* Co5TeO7 in #4: r²SCAN+U+rVV10 bulk modulus K 95 GPa
* vanadium monoxide in #59: r²SCAN+rVV10 largest local moment 2.03 Bohr magnetons, saturation magnetisation μ_0M_s 0.00 T, energetic preference for ferromagnetism over the lowest-lying alternative ordering -476.6 meV per magnetic atom
* BaSb2 in #14: r²SCAN ΔEf -0.84 eV/atom
* Fe3O3(OH)3·H2O in #19: r²SCAN+U+rVV10 bulk modulus K 107 GPa
* sapphire (alumina): AFQMC on cohesion (against r²SCAN) cohesive energy correction ΔE_coh from AFQMC 0.02 eV/atom
* AlWO5 in P-421m: r²SCAN+rVV10 largest local moment 0.56 Bohr magnetons, saturation magnetisation μ_0M_s 0.00 T, energetic preference for ferromagnetism over the lowest-lying alternative ordering -19 meV per magnetic atom
* SnIrO4 in #14: r²SCAN+rVV10 ΔEf -1.44 eV/atom
* Lu2Ni9Al in #65: r²SCAN calculated E_gap 0.00 eV
* zincblende aluminum nitride: r²SCAN+rVV10 calculated E_gap 3.90 eV; vs measured: band gap = 5.34 eV (zinc blende, indirect)
* Sr2Ru2O7 in Fd-3m: r²SCAN largest local moment 1.43 Bohr magnetons, saturation magnetisation μ_0M_s 0.01 T, magnitude of the spin polarisation P at the Fermi energy 61 %, energetic preference for ferromagnetism over the lowest-lying alternative ordering -93 meV per magnetic atom
* CuNi3O4 in #65: HSE calculated E_gap 2.49 eV
* Ba2SbI in #166: diffusion Monte Carlo on cohesion (with LDA's fixed nodes) diffusion Monte Carlo cohesive energy 3.65 eV/atom